Formula & Space group & Case & Theory & Remark & Result \\
\hline
Al grown pseudomorphically on Pt(111) & - & - & r2SCAN+rVV10 & this method missed its lab check on wetting; the slab's magnetism may be an artefact & energy per atom to add monolayer 1 from the unstrained bulk metal (negative if it wets) -1.19 eV; energy per atom to add monolayer 2 from the unstrained bulk metal -0.20 eV; energy per atom to add monolayer 3 from the unstrained bulk metal 0.05 eV; change in surface energy from the first monolayer, against the bulk metal -2.85 J/m²; binding energy per atom of the first monolayer against free atoms (positive if bound) 4.92 eV; energy per atom to bury the first monolayer under the substrate's top layer -1.12 eV \\
the reaction TiBr* → Ti* + Br* on N/Ti-terminated TiN(100) & - & - & harmonic transition-state theory on RPBE//rev-vdW-DF2 & - & log10 of the forward rate constant in s⁻¹ (200 °C) 1.3; log10 of the forward rate constant in s⁻¹ (300 °C) 3.4; log10 of the forward rate constant in s⁻¹ (400 °C) 4.8; log10 of the backward rate constant in s⁻¹ (300 °C, per site at unit coverages) 13.1 \\
gaseous MoMeCl⁺ & - & quartet, cation of: chloro(methyl)molybdenum & ωB97X-D3(BJ) & - & Mo-C distance 2.027 Å; Mo-Cl distance 2.187 Å; C-Mo-Cl angle 112 degrees \\
pair of neutral He and Ir atoms in vacuum & - & lowest electronic state found, head-on collision, by centre-of-mass energy & scalar-relativistic r2SCAN & not checked against measurements & distance of closest approach (at 300 eV) 0.4745 Å; distance of closest approach (at 1000 eV) 0.3015 Å; distance of closest approach (at 3000 eV) 0.1848 Å \\
dissociation of adsorbed CH$_2$CHCO into adsorbed CHCHCO and H on Co(0001) & - & - & RPBE//rev-vdW-DF2 & - & activation barrier from the adsorbed reactant 0.49 eV \\
(10$\bar{1}$0) face of GaN with no preadsorbed species & - & etch step *NH + HBr(g) → Br (on 1 Ga) + *NH-H (HBr splitting its H-Br bond; once the site has reacted with 1 HBr), 0.99 nm² cell & rev-vdW-DF2//r2SCAN+rVV10 & not checked against measurements & activation barrier (from the adsorbed state) 0.48 eV; transition-state energy (relative to the separated reactants) 0.00 eV; reverse barrier 1.55 eV \\
Sb occupying Si sites at the coincidence-lattice interface of tetragonal MoSi$_2$(110) against Ti-terminated TiN(111) & - & one solute atom per 0.71 nm², matched at 4:9 surface cells, rotated by 0.1°, TiN strained by 0.9% and 0.6% & r2SCAN & not checked against measurements; an idealized interface, with no sites tried inside the TiN; the conductor would break within itself first & free-surface segregation energy from a substitutional site in bulk MoSi2 (negative if bound) (solute on the MoSi2 fracture surface) -2.59 eV \\
CH$_3$O on IrAl(110) with mixed Al/Ir termination & - & 1.02 nm² cell & optB88-vdW//rev-vdW-DF2 & not checked against measurements & mean formation energy per adsorbate (1.0 per nm², against CH4(g), H2O(g) and H2(g)) 0.20 eV; mean formation energy per adsorbate (2.9 per nm², against CH4(g), H2O(g) and H2(g)) 0.21 eV; mean formation energy per adsorbate (3.9 per nm², against CH4(g), H2O(g) and H2(g)) 0.25 eV; mean formation energy per adsorbate (5.9 per nm², against CH4(g), H2O(g) and H2(g)) 0.28 eV \\
the reaction cyclo[C(CC)CHCHC(CH)CHCH]* + O* → cyclo[C(C)CHCHC(CC)CHCH]* + OH* on Ru(0001) & - & - & harmonic transition-state theory on r2SCAN+rVV10//rev-vdW-DF2 & the same calculation in rev-vdW-DF2 missed its lab check on barriers & log10 of the forward rate constant in s⁻¹ (200 °C, per site at unit coverages) -3.0; log10 of the forward rate constant in s⁻¹ (300 °C, per site at unit coverages) -0.2; log10 of the forward rate constant in s⁻¹ (400 °C, per site at unit coverages) 1.9; log10 of the backward rate constant in s⁻¹ (300 °C, per site at unit coverages) 4.4 \\
gas-phase reaction Zn(NMe2)2 → ZnH(NMe2) + MeN=CH2 & - & - & transition-state theory on PBE0-D3(BJ) & not checked against measurements & log10 of the high-pressure rate constant in s⁻¹ (200 °C) -5.7; log10 of the high-pressure rate constant in s⁻¹ (300 °C) -2.3; log10 of the high-pressure rate constant in s⁻¹ (400 °C) 0.1 \\
the reaction CCCHCHCC* → CHCHCC* + C2* on Mo(111) & - & - & rev-vdW-DF2 & not checked against measurements & reaction energy (each species adsorbed separately) -0.01 eV \\
Ir2 cluster on Rh(111) & - & unreacted with the surface & PBEsol & the same calculation in r2SCAN+rVV10 missed its lab check & energy of the heaped or upright form less the flat-lying form 2.20 eV \\
Si–N bond cleavage by aqueous HF$_2$⁻ in the silicon nitride cluster model Si(NHSiH$_3$)(NH$_2$)$_2$-NH$_2$ & - & 3 further explicit waters, etchant at 1 mol/L, associative path & r2SCAN-D4/SMD//B3LYP-D4 & this method missed its lab check; the change with temperature is unreliable; ωB97M-V's Si-N barriers are far below those from measured etch rates & log10 of the Eyring rate per bond in s⁻¹ (80 °C, 1 mol/L of etchant) 8.0 \\
gas-phase dissociative ionization e⁻ + GeH2(SMe2) → GeH2⁺ (as loosely held pieces) + Me2S + 2 e⁻ & - & - & CCSD(T)//ωB97X-D3(BJ) & not checked against measurements & thermochemical threshold energy at 0 K 9.84 eV \\
Nb- and N-doped o-ZrO$_2$ (Pca2₁), Nb on 3.12% of cation sites and N on 1.56% of anion sites & - & stress-free, one quasi-random Zr31NbO63N cell & r2SCAN+rVV10 & not checked against measurements & calculated band gap (counting any defect levels) 3.61 eV \\
IGZO (InGaZnO$_4$) & P2/m, No. 10 & Nb atom occupying a Ga lattice site (NbGa), Ga and Zn ordered in rows, charge +2, atom: Ga with 4 O at 1.85 to 1.90 Å, 3.3 Å from the defect & r2SCAN ΔSCF & such values missed their lab check, which had only other elements & core-level Ga 2p binding-energy shift (relative to the perfect crystal) 0.90 eV; initial-state part of the Ga 2p shift (relative to the perfect crystal) 0.92 eV; final-state (screening) part of the Ga 2p shift (relative to the perfect crystal) -0.02 eV \\
non-crystalline Al$_2$O$_3$ with 7.2 surface OH groups per square nanometer & - & reaction O-H* + MoO2Cl2 → O-MoO2Cl* + HCl at a full inhibitor layer of 1,2-ethanedithiol (bound by ethanedithiol + OH* → C2H5S2* + H2O; 2.7 per nm²), 1.11 nm² cell & r2SCAN+rVV10 & not checked against measurements; one patch of a glass that a learned potential made; the slab has a lower form & transition-state energy (relative to the separated reactants) 0.55 eV; activation barrier (from the adsorbed state) 1.65 eV; reaction energy (from the separated reactants to the adsorbed products) 0.27 eV; reaction energy (from the separated reactants to the separated products) 0.29 eV \\
cobalt aluminide (CoAl) & Pm$\bar{3}$m, No. 221 & freestanding [110]-oriented nanowire, 0.93 nm in diameter,, 24 atoms per repeat, as Al12Co12 & PBEsol & - & share of the bulk's bonds lost in the ideal cut (bonds of up to 2.93 Å) 27 %; share of undercoordinated atoms in the ideal cut 75 % \\
missing O atom with 2 H atoms added, near the boundary of amorphous HfO$_2$ on amorphous InGaZnO$_4$ & - & 5.7 Å into the amorphous HfO2 from interface 1 & HISS & one site in one model; a lower structure may be missing; the passivant doesn't stay bonded at the defect; includes a wider rearrangement of the stack; not checked against measurements & passivation reaction energy (negative if exothermic) exchanging atoms with H2 molecules (Fermi level at mid-gap of amorphous InGaZnO4) -4.56 eV \\
clean Ru(0001) vs. AlN(0001) with 75% of the surface Al atoms terminated by NH$_2$ and 25% by NH$_3$ & - & initial uptake of (1-ethyl-1,4-cyclohexadiene)(ethylbenzene)ruthenium with no inhibitor, precursor at 10 Pa & transition-state theory on optB88-vdW//r2SCAN+rVV10 (no better than guessing on published processes) & r2SCAN+rVV10 missed its lab check on sticking probabilities; first steps on ideal surfaces, not a film's selectivity; this approach missed its lab check on selectivity; uptake on AlN is rough; uptake on Ru(0001) may be too high & log10 of the uptake rate on Ru(0001) over that on AlN (150 °C) 20.7; log10 of the uptake rate on Ru(0001) over that on AlN (250 °C) 18.2; log10 of the uptake rate on Ru(0001) over that on AlN (350 °C) 16.5 \\
non-crystalline HfO$_2$ with 6.7 surface OH groups per square nanometer & - & bis(ethylcyclopentadienyl)ruthenium adsorbed on a full inhibitor layer of acetylacetone (enol) (bound by Hacac + OH* → C5H7O2* + H2O; 3.3 per nm²), less one molecule per cell,, 1.19 nm² cell & transition-state theory on optB88-vdW//r2SCAN+rVV10 & not checked against measurements; crowded by its periodic images; one patch of a glass that a learned potential made; with estimated vibrations & Arrhenius activation energy of molecular desorption (250 °C) 0.92 eV; log10 of the rate constant of molecular desorption in s⁻¹ (150 °C) 7.2; log10 of the rate constant of molecular desorption in s⁻¹ (250 °C) 9.4; log10 of the rate constant of molecular desorption in s⁻¹ (350 °C) 10.8 \\
amorphous Ga-Zn oxide (Ga:Zn = 1:5) & - & Zn atom (neighbours O at 1.83, 1.91 and 2.09 Å; nearest metal Ga at 2.79 Å; 1.91 Å from the defect) at an O vacancy (charge +1; the missing O was bonded to 1 Ga and 3 Zn; nearest metals Ga at 1.7 Å, Zn at 1.9 Å, Zn at 2.5 Å, Zn at 2.7 Å and Ga at 3.2 Å) & LAK on r2SCAN geometries & a learned potential made the glass; this form is never the stable one in HSE06 & net s spin on the atom (in its PAW sphere) 0.005 electrons; net p spin on the atom (in its PAW sphere) 0.024 electrons; net d spin on the atom (in its PAW sphere) 0.023 electrons \\
cobalt atom replacing tungsten next to a missing selenium atom in a free-standing 2H-WSe$_2$ monolayer & - & - & HSE06 & not checked against measurements & binding energy (positive if they attract) (between neutral defects) 1.50 eV \\
gaseous Cu(acnac)2 & - & acnac: 4-methylamino-3-penten-2-onato & ωB97M-V//PBE0-D3(BJ) & - & ground-state spin multiplicity 2 \\
OsAl & Pm$\bar{3}$m, No. 221 & Os-on-Al antisite (OsAl) & r2SCAN & it's magnetic in only some functionals & relaxation volume (216-site supercell) 3.2 Å³; distance from the defect atom to the nearest Os atom 2.61 Å; Bader charge of the Os defect atom 0.02 e; local magnetic moment of the Os defect atom along the cell's 1.17 μB \\
silver (Ag) & Fm$\bar{3}$m, No. 225 & freestanding 4.98 nm thick membrane with (111) surface orientation, made, 21 atomic layers, 300 K, current along [10-1] & r2SCAN & not checked against measurements & ballistic conductance per width (Fermi level shifted by -0.2 eV) 56.3 G₀/nm; ballistic conductance per width (Fermi level shifted by -0.1 eV) 56.6 G₀/nm; ballistic conductance per width (Fermi level shifted by +0.1 eV) 57.7 G₀/nm; ballistic conductance per width (Fermi level shifted by +0.2 eV) 58.1 G₀/nm \\
gaseous Zr(CF3)(OMe)3 & - & name: trimethoxo(trifluoromethyl)zirconium & ωB97M-V//ωB97X-D3(BJ) & - & root-mean-square radius of the orbital emptied by vertical ionization 1.7 Å \\
amorphous In-Ga-Zn-O (In:Ga:Zn = 5:1:6) & - & O atom (bonded to 2 In and 1 Zn; 3.66 Å from the defect) at an O vacancy (charge +2; the missing O was bonded to 1 In, 1 Ga and 2 Zn; nearest metals Zn at 2.0 Å, Ga at 2.1 Å, In at 2.3 Å, Zn at 2.8 Å and Zn at 3.0 Å) & r2SCAN & such values missed their lab check; a learned potential made the glass & quadrupole coupling C_Q of ¹⁷O 5.21 MHz; field-gradient asymmetry η 0.68 \\
clean NiSi(010) slab (Miller indices referred to the Pnma cell with b shortest) & - & F atom (bonded to Si of the surface) of reacted SiMe3F (split into C3H9Si (on Si) and F (on Si)), coverage 0.89 per nm² & r2SCAN on r2SCAN+rVV10 geometries & the thin slab distorts; the surface is metastable, as it has a lower form; other products may be lower & Bader charge of F (ground state) -0.88 e; Bader charge of F (with the core hole, counting its charge) -0.09 e; adsorbate's gain of Bader electrons with the core hole (which overstates the charge transfer) 0.35 \\
OH* adlayer on Si-terminated ZrSi$_2$(021) (cell axes c < a < b) & - & 0.92 nm² cell & rev-vdW-DF2 & the surface itself rearranges; lies above a mixture of thinner and denser layers in rev-vdW-DF2 & work function (10.9 per nm²) 3.17 eV; mean Bader charge per adsorbate (10.9 per nm²) -0.82 e \\
amorphous Si$_2$N$_2$O with 1.7 × 10¹⁴ NH$_2$/cm², 3.4 × 10¹⁴ OH/cm² and 3.4 × 10¹⁴ NH/cm² & - & etch step (*NH)2(*O)SiF + HF(g) → (*NH)(*O)SiF2 + *NH2 (HF breaking the Si-N back bond), at the Si that starts bonded to F at 1.59, O at 1.64, N at 1.69 and N at 1.71 Å, whose 1.71 Å bond breaks, 1.18 nm² cell & r2SCAN+rVV10 & one patch of a glass that a learned potential made; one site of one small amorphous model; the surface is metastable, as it has a lower form & Hirshfeld charge of the reacting Si atom (at the transition state) 0.55 e; Hirshfeld charge of the reacting F atom (at the transition state) -0.32 e; Hirshfeld charge of the reacting H atom (at the transition state) 0.09 e \\
wurtzite AlN with La on 8.33% of the cation sites, with the dopants filling whole columns along c & - & stress-free, Al44La4N48 cell, lowest unconstrained path found for polarization reversal in 48 formula units & HSE06 on r2SCAN+rVV10 geometries & - & calculated band gap (at the transition state) 4.08 eV \\